Task: estimate the r2SCAN+rVV10 result for the reaction Hf-O + H2O → Hf-OH + H-O of one molecule with one Hf-O bond in a-Hf$_2$Si$_2$O$_5$N$_2$ (at one 2.36 Å bond picked as typical, with the attacked Hf bonded to 6 O and 1 N, and the leaving O to 3 Hf at angles of 91° and 124° to the bond, in the product) (remark: a learned potential made the glass; other bonds change too).
Answer: QTAIM charge of the attacked Hf center 2.59 e, Bader effective charge of the departing O atom -1.27 e, AIM charge on the oxygen atom from the reactant molecule -1.32 e and net Bader charge on the transferring H 0.62 e

Q: What does r2SCAN+rVV10 give for the reaction Hf-O + H2 → Hf-H + H-O of one molecule with one Hf-O bond in a-HfSiO$_4$ (final state of the reaction at one typical site: 2.06 Å bond, attacked Hf with 6 O neighbors, leaving O with 3 Hf neighbors, angles to the bond 111° and 115°) (remark: a learned potential made the glass; other bonds change too; the attacked bond doesn't fully break)?
A: The QTAIM charge of the attacked Hf center is 2.61 e, the Bader effective charge of the departing O atom is -1.32 e, the Bader charge q of the attacking H from the incoming molecule is -0.58 e and the net Bader charge on the transferring H is 0.66 e.

Q: What does r2SCAN+rVV10 give for the reaction Hf-O + HCl → Hf-Cl + H-O of one molecule with one Hf-O bond in amorphous HfO2 (at one 2.1 Å bond picked as typical, with the attacked Hf bonded to 7 O, and the leaving O to 3 Hf at angles of 110° and 118° to the bond, in the product) (remark: a learned potential made the glass; other bonds change too; the molecule falls apart with no barrier; the attacked bond doesn't fully break)?
A: The QTAIM charge of the attacked Hf center is 2.63 e, the Bader effective charge of the departing O atom is -1.35 e, the AIM charge on the chlorine atom from the reactant molecule is -0.69 e and the net Bader charge on the transferring H is 0.64 e.